Simulation summary

Formula, Symmetry, System, Functional, Remark, Surface energy γ [J/m²]
Ir3Cu4Al3, P2/m, "(100) surface, 22.5 Å film", SOGGA, doubtful: it includes the strain energy of another functional's geometry, 2.1
(100)-oriented Sn3AuBa surface, "I4mm, no. 107", 10.0 Å film, r2SCAN, -, 0.5
(110)-oriented RbPS3 surface, "Immm, no. 71", 16.1 Å film, r2SCAN, -, 0.1
PtAg8, I4/mmm, "(001) surface, 4.0 Å film", SOGGA, doubtful: it includes the strain energy of another functional's geometry, 1.3
(10-10)-oriented Rh3ZrGe2 surface, "P63/mmc, no. 194", 7.3 Å film, LDA, doubtful: it includes the strain energy of another functional's geometry, 2.3
Au3In2Sb, Cmcm, "(010) surface, 11.1 Å film", r2SCAN, -, 0.7
(001)-oriented Co4ZrP2 surface, "P42/mnm, no. 136", 7.0 Å film, HSE06, doubtful: it includes the strain energy of another functional's geometry, 2.0
(11-20)-oriented ZnPd4Sc2Y surface, "R-3m, no. 166", 6.8 Å film, PET-OMAD-S (machine-learned potential), -, 1.2
(100)-oriented VSiSb surface, "P4/nmm, no. 129", 8.8 Å film, PBEsol, -, 1.8
CuZnAs, F-43m, "(110) surface, 4.1 Å film", r2SCAN+rVV10, -, 0.7
Ta2SnSe4, Imm2, "(100) surface, 3.4 Å film", SevenNet-l3i5 (machine-learned potential), -, 0.7
(100)-oriented TiScP surface, "P4/nmm, no. 129", 13.0 Å film, HSEsol, doubtful: it includes the strain energy of another functional's geometry, 2.0
(10-11)-oriented Ti6NO surface, "P-31c, no. 163", 8.0 Å film, LDA, doubtful: it includes the strain energy of another functional's geometry, 2.7
(001)-oriented Sn2Se3 surface, "Pnma, no. 62", 14.3 Å film, PBEsol, -, 0.1
HfMo2N3, P6322, "(10-10) surface, 8.7 Å film", PET-OMat-S (machine-learned potential), -, 2.1
(010)-oriented AgAuCa4N2 surface, "Amm2, no. 38", 7.0 Å film, LDA, doubtful: it includes the strain energy of another functional's geometry, 1.4
(10-10)-oriented Cd6SSe5 surface, "P31m, no. 157", 12.8 Å film, PBEsol, -, 0.3
(001)-oriented Ni7PdFe4 surface, "P-1, no. 2", 6.1 Å film, EAM (force field), -, 1.5
(001)-oriented Ga2CuBa surface, "Cmcm, no. 63", 10.6 Å film, HSE06, doubtful: it includes the strain energy of another functional's geometry, 0.9
(110)-oriented SnAg2Te3 surface, "Cmc21, no. 36", 20.2 Å film, r2SCAN+SOC, doubtful: it includes the strain energy of another functional's geometry, 0.2
(10-10)-oriented Sn3NiPd2La3 surface, "P-62m, no. 189", 6.6 Å film, HSE12s, doubtful: it includes the strain energy of another functional's geometry, 1.1
(010)-oriented monoclinic NbTbO4 surface, -, 5.5 Å film, HSE06, doubtful: it includes the strain energy of another functional's geometry, 1.2
(110)-oriented GaFe5V4 surface, "P4/mmm, no. 123", 8.0 Å film, r2SCAN, doubtful, 2.1
(110)-oriented AgPdSrBa surface, "F-43m, no. 216", 10.8 Å film, MS1, doubtful: it includes the strain energy of another functional's geometry, 0.4
(110)-oriented Zr8C3N2 surface, "C2/m, no. 12", 16.7 Å film, r2SCAN+SOC, doubtful: it includes the strain energy of another functional's geometry, 2.2
(110)-oriented AlAgO2 surface, "I-42d, no. 122", 10.5 Å film, LDA, doubtful: it includes the strain energy of another functional's geometry, 1.6
(110)-oriented RuW2Ta3 surface, "P4/mmm, no. 123", 4.5 Å film, HSE06, doubtful: it includes the strain energy of another functional's geometry, 3.2
InAlAsSb, P3m1, "(11-20) surface, 4.3 Å film", PBEsol, -, 0.4
(010)-oriented AuCaSr2 surface, "Pnma, no. 62", 10.3 Å film, MS-PBEl, doubtful: it includes the strain energy of another functional's geometry, 0.4
(110)-oriented InMgSrBa surface, "F-43m, no. 216", 5.8 Å film, HSE06, doubtful: it includes the strain energy of another functional's geometry, 0.4
(100)-oriented BiYBa surface, "I4/mmm, no. 139", 7.3 Å film, PBEsol, -, 0.7
(110)-oriented Zn4Ru surface, "I4/m, no. 87", 13.2 Å film, HISS, doubtful: it includes the strain energy of another functional's geometry, 1.0